DFT results

AuCd-type MoIr, (110) face, 8.2 Å slab by DFT (PBE) -> average nearest-neighbor distance 2.613 angstrom, z_max − z_min of the slab's atomic positions 6.807 angstrom, minimum atomic pair distance r_min 2.578 angstrom
CdZn2O3 (Imm2), (010) face, 10.2 Å slab by DFT (PBE) -> average nearest-neighbor distance 1.984 angstrom, z_max − z_min of the slab's atomic positions 8.715 angstrom, minimum atomic pair distance r_min 1.880 angstrom
BaCl2 (P-62m), (10-10) surface, 13.8 Å film by DFT (PBEsol) -> average nearest-neighbor distance 3.035 angstrom, z_max − z_min of the slab's atomic positions 12.47 angstrom, minimum atomic pair distance r_min 2.931 angstrom
CoNiB (Ima2), (010) face, 7.4 Å slab by DFT (PBEsol) -> average nearest-neighbor distance 1.994 angstrom, z_max − z_min of the slab's atomic positions 6.395 angstrom, minimum atomic pair distance r_min 1.917 angstrom
MnNi4 (I4/mmm), (110) face, 3.4 Å slab by DFT (PBEsol) (remark: doubtful) -> average nearest-neighbor distance 2.305 angstrom, z_max − z_min of the slab's atomic positions 1.650 angstrom, minimum atomic pair distance r_min 2.145 angstrom
HfZrO4 (P2_1/m), (010) face, 5.4 Å slab by DFT (PBEsol) -> average nearest-neighbor distance 2.068 angstrom, z_max − z_min of the slab's atomic positions 4.607 angstrom, minimum atomic pair distance r_min 2.008 angstrom
Ni2GeSi (Pmn2_1), (010) face, 10.8 Å slab by DFT (PBE) -> average nearest-neighbor distance 2.330 angstrom, z_max − z_min of the slab's atomic positions 9.971 angstrom, minimum atomic pair distance r_min 2.267 angstrom
S-phase MgCuAl2, (001) face, 10.6 Å slab by DFT (PBEsol) -> average nearest-neighbor distance 2.523 angstrom, z_max − z_min of the slab's atomic positions 9.784 angstrom, minimum atomic pair distance r_min 2.456 angstrom
InN, (110) film, approx. thickness 8 Å, Ga instead of the outermost In by DFT (PBEsol) -> average nearest-neighbor distance 2.154 angstrom, height difference Δz between the highest and lowest atoms 6.256 angstrom, shortest interatomic distance between a substituted site and the remainder of the film 2.071 angstrom
In2AlP3 (Imm2), (010) face, 6.1 Å slab by DFT (PBEsol) -> average nearest-neighbor distance 2.438 angstrom, z_max − z_min of the slab's atomic positions 4.309 angstrom, minimum atomic pair distance r_min 2.403 angstrom
SnSi2CGe2 (Imm2), (100) face, 3.8 Å slab by DFT-LDA -> average nearest-neighbor distance 2.027 angstrom, z_max − z_min of the slab's atomic positions 2.968 angstrom, minimum atomic pair distance r_min 1.795 angstrom
TiPtSi2 (Pmn2_1), (100) face, 5.3 Å slab by DFT (PBE) -> average nearest-neighbor distance 2.477 angstrom, z_max − z_min of the slab's atomic positions 3.819 angstrom, minimum atomic pair distance r_min 2.394 angstrom
GaAl4P3As2 (R3m), (11-20) face, 7.9 Å slab by DFT (PBEsol) -> average nearest-neighbor distance 2.365 angstrom, z_max − z_min of the slab's atomic positions 6.614 angstrom, minimum atomic pair distance r_min 2.324 angstrom
IrNiGeSi (Pmm2), (110) face, 4.5 Å slab by r2SCAN meta-GGA -> average nearest-neighbor distance 2.380 angstrom, z_max − z_min of the slab's atomic positions 2.439 angstrom, minimum atomic pair distance r_min 2.361 angstrom
B3BiAsSb (P3m1), (11-20) face, 3.7 Å slab by DFT (PBEsol) -> average nearest-neighbor distance 2.094 angstrom, z_max − z_min of the slab's atomic positions 2.613 angstrom, minimum atomic pair distance r_min 1.958 angstrom
Sc2Sb2SeTe5 (Cm), (010) face, 4.0 Å slab by DFT (PBEsol) -> average nearest-neighbor distance 2.713 angstrom, z_max − z_min of the slab's atomic positions 3.828 angstrom, minimum atomic pair distance r_min 2.567 angstrom